Simulation summary

CsFeBP2O8(OH) in #14 by r2SCAN+U -> 5p-projected electron count per Cs site in the occupied bands 6.0, barycentre of the filled part of the Cs 5p band referenced to the valence band edge Ev -5.63 eV, 3d-projected electron count per Fe site in the occupied bands 5.6, barycentre of the filled part of the Fe 3d band referenced to the valence band edge Ev -5.55 eV, 1s-projected electron count per H site in the occupied bands 0.3, barycentre of the filled part of the H 1s band referenced to the valence band edge Ev -6.88 eV
NbCoNiZn in #216 by r²SCAN -> 4d-projected electron count per Nb site in the occupied bands 4.7, occupied Nb 4d band center relative to the Fermi level -2.86 eV, 3d-projected electron count per Co site in the occupied bands 7.8, occupied Co 3d band center relative to the Fermi level -2.43 eV, 3d-projected electron count per Ni site in the occupied bands 8.8, occupied Ni 3d band center relative to the Fermi level -2.59 eV
La3Pt3Bi4 in #220 by r2SCAN+rVV10 -> 5d-projected electron count per La site in the occupied bands 2.2, occupied La 5d band center relative to the Fermi level -2.29 eV, 4f-projected electron count per La site in the occupied bands 0.2, occupied La 4f band center relative to the Fermi level -1.79 eV, 5d-projected electron count per Pt site in the occupied bands 9.0, occupied Pt 5d band center relative to the Fermi level -3.09 eV
Lu2PoO2 in #139 by r²SCAN -> 2p-projected electron count per O site in the occupied bands 4.9, barycentre of the filled part of the O 2p band referenced to the valence band edge Ev -5.11 eV
MoRuRhPt in #47 by r²SCAN -> 4d-projected electron count per Mo site in the occupied bands 5.1, occupied Mo 4d band center relative to the Fermi level -3.49 eV, 4d-projected electron count per Ru site in the occupied bands 7.2, occupied Ru 4d band center relative to the Fermi level -3.05 eV, 4d-projected electron count per Rh site in the occupied bands 8.2, occupied Rh 4d band center relative to the Fermi level -3.42 eV
NiNb2O6 in #12 by r2SCAN+U -> 3d-projected electron count per Ni site in the occupied bands 8.2, barycentre of the filled part of the Ni 3d band referenced to the valence band edge Ev -2.50 eV, 4d-projected electron count per Nb site in the occupied bands 2.5, barycentre of the filled part of the Nb 4d band referenced to the valence band edge Ev -4.41 eV, 2p-projected electron count per O site in the occupied bands 4.9, barycentre of the filled part of the O 2p band referenced to the valence band edge Ev -3.09 eV
Cs4In2S5 in P-1 by r2SCAN+rVV10 -> 5p-projected electron count per Cs site in the occupied bands 5.9, barycentre of the filled part of the Cs 5p band referenced to the valence band edge Ev -7.74 eV, 5s-projected electron count per In site in the occupied bands 0.9, barycentre of the filled part of the In 5s band referenced to the valence band edge Ev -5.73 eV, 5p-projected electron count per In site in the occupied bands 1.6, 3p-projected electron count per S site in the occupied bands 5.0
BaCrPdAs2 in #119 by r²SCAN -> 4s-projected electron count per As site in the occupied bands 1.7, occupied As 4s band center relative to the Fermi level -11.26 eV, 4p-projected electron count per As site in the occupied bands 4.1, occupied As 4p band center relative to the Fermi level -3.28 eV
Pd2AgGe4 in #166 by r²SCAN -> 4d-projected electron count per Pd site in the occupied bands 9.2, occupied Pd 4d band center relative to the Fermi level -4.09 eV, 4d-projected electron count per Ag site in the occupied bands 9.7, occupied Ag 4d band center relative to the Fermi level -5.11 eV, 4s-projected electron count per Ge site in the occupied bands 1.6, occupied Ge 4s band center relative to the Fermi level -8.41 eV
Ga2Al2As2O9 in #55 by r²SCAN -> 4s-projected electron count per Ga site in the occupied bands 0.5, barycentre of the filled part of the Ga 4s band referenced to the valence band edge Ev -6.20 eV, 4p-projected electron count per Ga site in the occupied bands 0.8, barycentre of the filled part of the Ga 4p band referenced to the valence band edge Ev -3.76 eV, 3p-projected electron count per Al site in the occupied bands 0.7, barycentre of the filled part of the Al 3p band referenced to the valence band edge Ev -4.35 eV
CuS2O6F2 in #2 by r2SCAN+U+rVV10 -> 2p-projected electron count per F site in the occupied bands 5.4, barycentre of the filled part of the F 2p band referenced to the valence band edge Ev -5.14 eV
La4AgZn in #123 by r²SCAN -> 3d-projected electron count per Zn site in the occupied bands 9.9, occupied Zn 3d band center relative to the Fermi level -7.15 eV